First-principles data

## Pt₁₂Ni₃Cu (space group P4/mmm, no. 123)
OFR2 results
remark: doubtful: it includes the strain energy of another functional's geometry
heat of formation: -0.08 eV atom⁻¹

## ZrTaCoSi₂ (space group I4̄m2, no. 119)
HSE06 results
remark: doubtful: it includes the strain energy of another functional's geometry
heat of formation: -0.52 eV atom⁻¹

## PdSe (palladium monoselenide) (space group P4₂/mmc, no. 131)
PBEsol results
heat of formation: -0.28 eV atom⁻¹

## Fe₅Co₂Ni₅ (space group C2/m, no. 12)
r2SCAN results
remark: doubtful: it includes the strain energy of another functional's geometry
heat of formation: -0.05 eV atom⁻¹

## CaZrIr₂Al (space group I4̄m2, no. 119)
PBEsol results
heat of formation: -0.68 eV atom⁻¹

## Sc10Ga3As3 (space group P-62m)
PBEsol results
heat of formation: -0.89 eV atom⁻¹

## Fe₄Pt₂Pd₅Ni₅ (space group Cm, no. 8)
r2SCAN results
remark: doubtful: it includes the strain energy of another functional's geometry
heat of formation: -0.16 eV atom⁻¹

## monoclinic wolframite scandium orthoniobate
PBEsol results
heat of formation: -3.16 eV atom⁻¹

## ordered K₁.₅Na₁.₅Bi (space group P3m1, no. 156)
LDA results
remark: doubtful: it includes the strain energy of another functional's geometry
heat of formation: -0.44 eV atom⁻¹

## AgAu₃Hg₄Se₃S (space group P1, no. 1)
SOGGA results
remark: doubtful: it includes the strain energy of another functional's geometry
heat of formation: -0.03 eV atom⁻¹

## SrCa4Au2 (space group P21/m)
AM05 results
remark: doubtful: it includes the strain energy of another functional's geometry
heat of formation: -0.44 eV atom⁻¹

## ordered CuTe₀.₂₅Se₀.₂₅S₀.₅ (space group P1, no. 1)
PBEsol results
heat of formation: -0.05 eV atom⁻¹

## RuWO₅ (space group Amm2, no. 38)
TM results
remark: doubtful: it includes the strain energy of another functional's geometry
heat of formation: -1.51 eV atom⁻¹

## K₂NaCrH₆ (space group Fm3̄m, no. 225)
GAM results
remark: doubtful: it includes the strain energy of another functional's geometry
heat of formation: -0.07 eV atom⁻¹

## Zr2TaSnSe8 (space group Pm)
r2SCAN+D3(BJ)-ATM results
heat of formation: -1.10 eV atom⁻¹

## RbSbS2 (space group P-1)
r2SCAN results
heat of formation: -0.87 eV atom⁻¹

## In₅Ge (space group Cmmm, no. 65)
HSE06 results
remark: doubtful: it includes the strain energy of another functional's geometry
heat of formation: 0.09 eV atom⁻¹

## Sn4Ge6SiC (space group Cm)
PET-MAD-S 1.6 (machine-learned potential) results
heat of formation: 0.25 eV atom⁻¹

## MgNb2Ir3 (space group P4/mmm)
mBEEF results
remark: doubtful: it includes the strain energy of another functional's geometry
heat of formation: -0.53 eV atom⁻¹

## Ti6CrMn3Ir2 (space group Amm2)
r2SCAN results
heat of formation: -0.49 eV atom⁻¹

## ZrSnS₄ (space group Cm, no. 8), 2D sheet, layer count 1
rVV10 results
heat of formation: -0.95 eV atom⁻¹

## Zr₂TiS₄Se₂ (space group Cm, no. 8), 2D sheet, layer count 1
rVV10 results
heat of formation: -1.38 eV atom⁻¹

## Co₂AgCu (space group I4/mmm, no. 139)
HSE06 results
remark: doubtful: it includes the strain energy of another functional's geometry
heat of formation: 0.12 eV atom⁻¹

## ordered Pb₂CdTe₁.₅Se₁.₅ (space group C2, no. 5)
vdW-DF-C09 results
heat of formation: -0.44 eV atom⁻¹

## Ta₈NiPt₃ (space group P422, no. 89)
vdW-DF-cx results
heat of formation: -0.37 eV atom⁻¹

## MgY₂F₈ (space group C2/m, no. 12)
rVV10 results
remark: doubtful: it includes the strain energy of another functional's geometry
heat of formation: -4.13 eV atom⁻¹

## Co2ZnSn4 (space group R-3m)
optPBE-vdW results
remark: doubtful: it includes the strain energy of another functional's geometry
heat of formation: -0.02 eV atom⁻¹

## Sr2Al3 (space group Cmcm)
r2SCAN results
heat of formation: -0.25 eV atom⁻¹

## Mg4CdHgZn2Se8 (space group Pm)
WC results
remark: doubtful: it includes the strain energy of another functional's geometry
heat of formation: -0.87 eV atom⁻¹

## Ba2Mg2ScBi4 (space group C2/m)
HSE06 results
remark: doubtful: it includes the strain energy of another functional's geometry
heat of formation: -0.82 eV atom⁻¹

## AuCu₅AgIn₂ (space group Cm, no. 8)
PET-OMat-S (machine-learned potential) results
heat of formation: 0.01 eV atom⁻¹

## La₄Ti₂Zn₂BiAs₃O₄ (space group Fmm2, no. 42)
PBEsol results
heat of formation: -1.88 eV atom⁻¹